Simulation summary

crystal & symmetry & functional & compression modulus [GPa] \\
\hline
NaHf3N4 & P63/mmc & DFT-PBEsol & 163 \\
Cs3SrCu4S8O32 & P1 & r2SCAN+U & 38 \\
BeZrSi & P6_3/mmc & DFT-r2SCAN & 145 \\
Na5TlF8 & I-4 & r2SCAN+rVV10 & 61 \\
Co2CaP2 & I4/mmm & DFT-r2SCAN & 100 \\
kesterite SnZnNa2S4 & - & r2SCAN+rVV10 & 33 \\
Sc2AlB2 & Cmmm & DFT-r2SCAN & 128 \\
Pt15OsSi8 & F-43m & DFT-r2SCAN & 235 \\
Nb4Al2C & Fd-3m & DFT-r2SCAN & 196 \\
Sn3Zr5C & P6_3/mcm & r2SCAN+rVV10 & 124 \\
Ga2Co3Mn3 & R3m & DFT-r2SCAN & 145 \\
Hg3Li & P6_3/mmc & DFT-r2SCAN & 31 \\
FeTe8S7O32 & P1 & DFT-r2SCAN & 24 \\
KPr2Te3 & P-3m1 & r2SCAN+rVV10 & 37 \\
Hg3TeS2 & Cc & r2SCAN+rVV10 & 54 \\
NiMoP8 & P-31c & DFT-r2SCAN & 146 \\
Al4NiBa & Pmma & DFT-r2SCAN & 56 \\
Y2CaO & R-3m & DFT-r2SCAN & 54 \\
CdCuLaAs2 & P3m1 & DFT-r2SCAN & 61 \\
TiIn & P4/mmm & DFT-r2SCAN & 94 \\
Zr3Hf & P6/mmm & DFT-r2SCAN & 102 \\
CoSc3Sb2 & Pnma & DFT-r2SCAN & 82 \\
Ge3Te4 & R-3m & r2SCAN+D4 & 35 \\
Zr2PCl2 & P-3m1 & r2SCAN+D4 & 35 \\